crystal, case, method, remark, "defect transition level above the valence band of GaAs for charge +1 → 0, without lattice relaxation after the transition [eV]", "E_rel (q: +1 → 0, after the vertical transition) [eV]", "defect transition level above the valence band of GaAs for charge 0 → +1, without lattice relaxation after the transition [eV]", "E_rel (q: 0 → +1, after the vertical transition) [eV]", configuration coordinate displacement ΔQ for the +1/0 transition [amu^½ Å]
"V_As near the Al0.25Ga0.75As/GaAs(001) interface, with the Al0.25Ga0.75As pseudomorphic", "9.2 Å from interface 1 on the GaAs side, site with 4 Ga neighbors", HSE06, one site in one model; a metastable level; this method missed its lab check, 1.15, 0.40, 0.36, 0.39, 6.5